DFT results

1. I-42m Cu2CdSnS4(001) on Cmcm AgCuS(010): r²SCAN+rVV10 with HSE06 band edges Ev(Cu2CdSnS4) - Ev(AgCuS) -0.0156 eV, Ec(Cu2CdSnS4) - Ec(AgCuS) -0.0743 eV
2. CuGaS2 (101) (I-42d) covered by AlAs (110) (F-43m): r²SCAN+rVV10 with HSE06 band edges Ev(AlAs) - Ev(CuGaS2) 0.0599 eV, Ec(AlAs) - Ec(CuGaS2) -0.144 eV
3. Si (100) (Fd-3m) covered by Ba2PCl (0001) (R-3m), lattice match 4: r²SCAN+rVV10 with HSE06 band edges Ev(Ba2PCl) - Ev(Si) -0.111 eV, Ec(Ba2PCl) - Ec(Si) 0.588 eV
4. Ge (100) (Fd-3m) covered by NaLuS2 (10-14) (R-3m): r²SCAN+rVV10 with HSE06 band edges Ev(NaLuS2) - Ev(Ge) -2.60 eV, Ec(NaLuS2) - Ec(Ge) -0.0273 eV
5. YF3 (111) (Pnma) covered by KErS2 (10-11) (R-3m), lattice match 2: r²SCAN+rVV10 with HSE06 band edges (remark: 4f levels left out) Ev(KErS2) - Ev(YF3) 5.05 eV, Ec(KErS2) - Ec(YF3) -2.06 eV
6. Y3GaO6 (110) (Cmc2_1) covered by MgS (100) (Fm-3m): r²SCAN+rVV10 with HSE06 band edges Ev(MgS) - Ev(Y3GaO6) 1.84 eV, Ec(MgS) - Ec(Y3GaO6) 0.244 eV
7. CaF2 (110) (Fm-3m) covered by BaTe (100) (Fm-3m): r²SCAN+rVV10 with HSE06 band edges Ev(BaTe) - Ev(CaF2) 5.27 eV, Ec(BaTe) - Ec(CaF2) -2.18 eV
8. HgCdTe2 (100) (P-4m2) [zincblende (110)] covered by HfS2 (0001) (P-3m1): r²SCAN+rVV10 with HSE06 band edges Ev(HfS2) - Ev(HgCdTe2) -1.52 eV, Ec(HfS2) - Ec(HgCdTe2) -0.108 eV